At the SevenNet-0 (machine-learned potential) level, sinoite (disilicon dinitride oxide) shows a ΔHf of -1.7 eV atom⁻¹. As measured, Si2N2O (Cmc21) has a formation enthalpy of -887.5 kJ/mol (sinoite, 298.15 K).
At the MACE-MPA-0 (machine-learned potential) level, the (10-10) face of aluminum indium oxide AlInO₃ in P6₃/mmc (5.6 Å slab) shows a surface energy per unit area of 0.8 J/m².